Computed values

1. AlGa2As3(11-20) surface [P3m1], 10.0 Å film: PBEsol ionization potential (IP) 5.09 eV
2. paraelectric lithium metaniobate [R-3c]: HSE06@PBE calculated band-gap energy 4.45 eV; vs measured: LiNbO3 (R3c): band gap = 4.0 eV (approximate value)
3. BaZnAsF(100) surface [P4/nmm], 8.4 Å film: PBEsol ionization potential (IP) 3.62 eV
4. NaAg2Cu3Cl6 [P31m]: PBE+D4 hole eff. mass (directional harmonic avg.) 0.929 m0
5. SnGeSb4Te8 [P2/m], sheet, 1 layer: r2SCAN electron affinity 4.14 eV
6. gallium orthoniobate(100) surface [C2/m], 6.0 Å film: RPBE (remark: doubtful: it includes the strain energy of another functional's geometry) E_surf 0.27 J m⁻²
7. beta-Si3N4 [P63/m], (0001) surface, 4.4 Å film: RPBE ionization potential (IP) 5.58 eV
8. La2Ti2O7 [Cmc21], Y substituting for La (12-fold site), 1 in 8: HSE06 calculated largest eigenvalue gap in the neighborhood of the Fermi level 4.507 eV, calculated E_gap (HOMO-LUMO) 4.507 eV; vs measured: undoped La2Ti2O7 (monoclinic perovskite, P21): band gap = 3.8 eV
9. TiGeO4 [Cmmm]: PBE0+D3(BJ) calculated band-gap energy 3.68 eV
10. hexagonal close-packed elemental potassium(0001) surface, 7.8 Å film: PET-OMAD-S (machine-learned potential) E_surf 0.06 J m⁻²; vs measured: K (bcc, Im-3m): mean surface energy = 0.149 J/m²
11. BaFe2PAs [I4mm]: WC (remark: doubtful: it includes the strain energy of another functional's geometry) formation energy per atom -0.72 eV per atom
12. VMn [Pm-3m], neutral V-on-Mn antisite, 32-atom cell, Mn-rich: LDA E_f 1.26 eV
13. MgHgSeTe [P3m1], neutral interstitial O atom (O_i), 36-atom cell: PBEsol largest displacement of a host atom 1.027 angstrom
14. WMoC [I-4m2], neutral interstitial H atom (H_i), 30-atom cell, from the pure elements: PET-OMAD-S (machine-learned potential) E_f -0.14 eV
15. Sb4SeTe5 [C2/m], sheet, 2 layers: r2SCAN+rVV10 electron affinity 4.42 eV
16. cristobalite-type BPO4 [I-4], neutral P interstitial, 30-atom cell, from the pure elements: PBEsol E_f 4.91 eV